First-principles data

| Formula | Space group | Case | Theory | Remark | Apparent carrier density from the size of the mean Hall coefficient at 295 K [×10²² cm⁻³] | Hall mobility at 295 K per nm of mean free path [cm²/(V s)] |
|---|---|---|---|---|---|---|
| Li5Sn2 | R-3m | r2SCAN structure | LAK + Boltzmann transport with a constant mean free path | the same calculation in r2SCAN missed its lab check | 2.41 | 1.05 |
| Rh<sub>7</sub>La<sub>2</sub> | R-3m | geometry optimized at the r²SCAN level | LAK + Boltzmann transport with a constant mean free path | the same calculation in r2SCAN missed its lab check; so anisotropic that a polycrystal's value can lie far from the mean | 7.32 | 0.643 |
| Ca3Cu2Al7 | R-3m | r2SCAN structure | PBEsol + Boltzmann transport with a constant mean free path | the same calculation in r2SCAN missed its lab check | 4.59 | 0.886 |
| NaAg2 | Fd-3m | r2SCAN structure | HSE06 + Boltzmann transport with a constant mean free path | the same calculation in r2SCAN missed its lab check | 3.55 | 1.27 |